Computed values

Cd on Ge's site in zinc-blende GeSi (F-43m) was studied in DFT (r2SCAN), where its Bader charge on Cd for defect charge state q = 0 equals 0.02 e, its Bader charge on Cd for defect charge state q = -1 equals -0.05 e and its Bader charge on Cd for defect charge state q = -2 equals -0.12 e.